Calculated properties

1. the aqueous oxidation of the Si-Ge bond of Si(GeH3)2(OH)-GeH3 (a cluster model of SiGe) by H2O2 with HCl, 3 further explicit waters, etchant at 1 mol/L, its parts already together, multistep oxidation: ωB97M-V/C-PCM//B3LYP-D4 (remark: this method missed its lab check; in ωB97M-V/SMD it lies below a neighboring minimum, so is no barrier from that side) Gibbs energy of the first transition state relative to the separated reactants (Si-O forms and H transfer, 25 °C) 50.9 kJ/mol
2. Si-H scission by HF (aq., SiH(GeH<sub>3</sub>)(OH)-H cluster for SiGe), associative attack at 1 molar etchant, with 3 more water molecules included explicitly: ωB97M-V/SMD//B3LYP-D4 (remark: this method missed its lab check; in ωB97M-V/SMD it lies below a neighboring minimum, so is no barrier from that side) Gibbs energy of the first transition state relative to the separated reactants (Si-F forms and 2 H transfers, 25 °C) 54.2 kJ/mol
3. Si-C bond oxidation of the low-k SiCOH model cluster Si(OSiH<sub>3</sub>)<sub>2</sub>(OH)-CH<sub>3</sub> by aqueous H<sub>2</sub>O<sub>2</sub>/F⁻, microsolvated by 3 additional waters, 1 M etchant with its components preassociated, oxidation via a stepwise route: ωB97M-V/SMD//B3LYP-D4 (remark: this method missed its lab check; in ωB97M-V/SMD it lies below a neighboring minimum, so is no barrier from that side) Gibbs energy of the first transition state relative to the separated reactants (Si-O forms and H transfer, 25 °C) 70.2 kJ/mol
4. the aqueous cleavage of the Al-O bond of Al(OH)2(H2O)-OSi(OH)3 (a cluster model of a silicate of Al) by Cl⁻, 3 further explicit waters, etchant at 1 mol/L, a path on which the metal first binds the new group: ωB97M-V/C-PCM//B3LYP-D4 (remark: this method missed its lab check; includes the metal's uptake of water; the metal may hold too few waters; forms with a further bridge, which can be much lower, were left out) Gibbs energy of the first transition state relative to the separated reactants (Al-Cl forms and H transfer, 25 °C) 18.9 kJ/mol
5. HF<sub>2</sub>⁻-induced splitting of Si(OH)F<sub>2</sub>-GeH<sub>3</sub> (SiGe model cluster) at its Si–Ge bond under aqueous conditions, associative attack at 1 molar etchant, with 3 more water molecules included explicitly: LC-ωPBE-D3(BJ)/SMD//B3LYP-D4 (remark: this method missed its lab check) Gibbs energy of the first transition state relative to the separated reactants (Si-F forms, 25 °C) 24.9 kJ/mol, Gibbs energy of the first intermediate relative to the separated reactants (adduct, 25 °C) 3.8 kJ/mol, Gibbs energy of the second transition state relative to the separated reactants (Si-F forms and 4 H transfers, 25 °C) 43.5 kJ/mol, Gibbs energy of the second intermediate relative to the separated reactants (adduct, 25 °C) -4.7 kJ/mol, Gibbs energy of the third transition state relative to the separated reactants (Si-Ge breaks, 25 °C) 57.9 kJ/mol, Gibbs energy of the third intermediate relative to the separated reactants (with the bond broken and a new group on the center, 25 °C) 35.7 kJ/mol
6. Ti–N bond scission in Ti(OH)<sub>3</sub>-NH<sub>2</sub> (oxidized Ti nitride surface cluster) by aqueous H<sub>2</sub>O<sub>2</sub> with retention of the O–O bond, plus 3 explicit H2O, etchant conc. 1 M, route beginning with attachment of the incoming group to the metal: LC-ωPBE-D3(BJ)/SMD//B3LYP-D4 (remark: this method missed its lab check; no saddle was found, so a constrained structure stands in for it; includes the metal's uptake of water; the metal may hold too few waters) Gibbs energy of the first transition state relative to the separated reactants (Ti-O forms, 25 °C) 2.5 kJ/mol
7. aqueous GeH<sub>2</sub>(OH)-SnH<sub>3</sub> + F⁻ reaction (Ge–Sn cleavage, GeSn cluster model), 3 additional explicit water molecules, 1 M etchant, direct pathway without adduct formation: LC-ωPBE-D3(BJ)/SMD//B3LYP-D4 (remark: this method missed its lab check) Gibbs energy of the first transition state relative to the separated reactants (Ge-F forms, Ge-O forms and Ge-Sn breaks, 25 °C) 126.9 kJ/mol, Gibbs energy of the second transition state relative to the separated reactants (H transfer, 25 °C) 134.7 kJ/mol
8. hydrolysis of the Si–N bond in the SiCN cluster model SiF<sub>3</sub>-NHCH<sub>3</sub> by H2O in aqueous solution, pure water, 3 explicit water molecules added, via the associative pathway: ωB97M-V/SMD//B3LYP-D4 (remark: this method missed its lab check; in ωB97M-V/SMD it lies below a neighboring minimum, so is no barrier from that side) Gibbs energy of the first transition state relative to the separated reactants (Si-O forms, 25 °C) 23.9 kJ/mol, Gibbs energy of the third transition state relative to the separated reactants (2 H transfers, 25 °C) 15.5 kJ/mol
9. the aqueous cleavage of the Si-H bond of Si(GeH3)3-H (a cluster model of SiGe) by HF2⁻ with NH4⁺, 3 further explicit waters, etchant at 1 mol/L, its parts already together, associative path: LC-ωPBE-D3(BJ)/SMD//B3LYP-D4 (remark: this method missed its lab check; no saddle was found, so a constrained structure stands in for it) Gibbs energy of the first transition state relative to the separated reactants (Si-F forms and H transfer, 25 °C) 77.4 kJ/mol
10. the aqueous cleavage of the Si-Si bond of SiH(OSiH3)(SiH3)-SiH3 (a cluster model of silicon's native oxide) by F⁻ with NH4⁺, 3 further explicit waters, etchant at 1 mol/L, its parts already together, associative path: ωB97M-V/SMD//B3LYP-D4 (remark: this method missed its lab check; no saddle was found, so a constrained structure stands in for it) Gibbs energy of the first transition state relative to the separated reactants (Si-F forms, 25 °C) 41.1 kJ/mol, Gibbs energy of the second transition state relative to the separated reactants (Si-Si breaks, 25 °C) 69.9 kJ/mol
11. the aqueous cleavage of the Si-H bond of Si(OSiH3)3-H (a cluster model of silicon's native oxide) by water (helped by ethylenediamine), 3 further explicit waters, etchant at 1 mol/L, associative path: PBE0-D3(BJ)/SMD//B3LYP-D4 (remark: this method missed its lab check) Gibbs energy of the first transition state relative to the separated reactants (Si-O forms and H transfer, 25 °C) 58.8 kJ/mol, Gibbs energy of the intermediate relative to the separated reactants (adduct, 25 °C) 22.6 kJ/mol, Gibbs energy of the second transition state relative to the separated reactants (Si-H breaks and 2 H transfers, 25 °C) 51.6 kJ/mol
12. aqueous H<sub>2</sub>O<sub>2</sub> oxidation of Si(OH)F<sub>2</sub>-CH<sub>2</sub>SiH<sub>3</sub> at its Si-C bond (cluster model of SiC or SiCO), multistep oxidation in 1 M etchant with 3 extra explicit solvent waters: DLPNO-CCSD(T)/CBS//B3LYP-D4 plus ωB97M-V/SMD solvation (remark: this method missed its lab check; in ωB97M-V/SMD it lies below a neighboring minimum, so is no barrier from that side) Gibbs energy of the first transition state relative to the separated reactants (Si-O forms and H transfer, 25 °C) 67.9 kJ/mol